RbCuSe2 [P4/mbm] by r2SCAN meta-GGA → volume 28.2 Å³ per atom